Simulation summary

## c-Si, Si self-interstitial paired with As on a lattice site (Si_{i}–As_{Si}), total spin moment of 0 μB in the +3 charge state and 1 μB in the +2 charge state
hybrid DFT (HSE06) results
remark: one charge is never the lowest (negative U); the pair isn't bound at some charges; such values missed their lab check
emission width at 0 K (electron capture at charge +3): 0.10 eV

## cubic Y2O3 in Ia-3, Zn on the Y site (ZnY), on Y bonded to 6 O at 2.28 Å on average, magnetization 1 μB per cell at charge 0 and 0 μB per cell at charge -1
HISS results
remark: the same atoms are lower as another defect; such values missed their lab check
emission width at 0 K (electron capture at charge 0): 0.56 eV

## argutite (GeO2), Ir on the Ge site (IrGe), total spin moment of 2 μB in the +1 charge state and 1 μB in the 0 charge state
HISS results
remark: such values missed their lab check
emission width at 0 K (electron capture at charge +1): 0.60 eV
emission width at 0 K (hole capture at charge 0): 0.59 eV

## monoclinic HfO2 in P21/c, W interstitial (W_{i}), total spin moment of 0 μB in the +4 charge state and 1 μB in the +3 charge state
HISS results
remark: the spin is unsure; a lower electronic state was found; an unsure charge correction; the host also self-traps holes; such values missed their lab check
emission width at 0 K (hole capture at charge +3): 0.52 eV

## zinc blende GaAs in F-43m, As-site vacancy paired with C on the As site (VAs–CAs), total spin moment of 0 μB in the +2 charge state and 1 μB in the +1 charge state
hybrid DFT (HSE06) results
remark: one charge is never the lowest (negative U); such values missed their lab check
emission width at 0 K (electron capture at charge +2): 0.11 eV

## 4H-SiC in P63mc, Si-site vacancy paired with Ga on the Si site (VSi–GaSi), at two h-type Si lattice sites, spin moment 1 μB in the 0 charge state and 2 μB in the -1 charge state, the -1 state being metastable rather than the lowest-energy form
HISS results
remark: the same atoms are lower as another defect; may be a broken-symmetry spin state; the spin is unsure; the pair isn't bound at some charges; such values missed their lab check
emission width at 0 K (electron capture at charge 0): 0.39 eV
emission width at 0 K (hole capture at charge -1): 0.34 eV

## wurtzite AlN, N-site vacancy paired with B on the Al site (VN–BAl), total spin moment of 1 μB in the +2 charge state and 0 μB in the +1 charge state
DFT (r2SCAN) results
remark: such values missed their lab check
emission width at 0 K (electron capture at charge +2): 0.56 eV

## wurtzite GaN in P63mc, Ca on the Ga site paired with Be on the Ga site (CaGa–BeGa), total spin moment of 1 μB in the +1 charge state and 0 μB in the 0 charge state
HISS results
remark: such values missed their lab check
emission width at 0 K (electron capture at charge +1): 0.59 eV

## ordered Hf0.5Zr0.5O2 in Pc, Ta on the Hf site (TaHf), total spin moment of 0 μB in the +1 charge state and 1 μB in the 0 charge state
DD-r2SCAN results
remark: the host also self-traps holes; such values missed their lab check
emission width at 0 K (hole capture at charge 0): 0.56 eV

## zinc blende GaP, H interstitial (H_{i}), net magnetization 0 μB (q = +1), 1 μB (q = 0), metastable geometry for q = 0
DD-r2SCAN results
remark: one charge is never the lowest (negative U); such values missed their lab check
emission width at 0 K (electron capture at charge +1): 0.12 eV
emission width at 0 K (hole capture at charge 0): 0.24 eV